Computed values

Fe2Rh4SnPb in Cmmm by DFT (PBEsol) → ΔH_mix relative to FeRh₂Sn (I4/mmm) and FeRh₂Pb (I4/mmm) 2.097 meV atom⁻¹, Poisson's ratio (Hill) 0.345, longitudinal wave velocity of the polycrystalline aggregate 4.913 km/s, vt (polycrystal) 2.389 km/s, Debye characteristic temperature from elastic data 324.4 K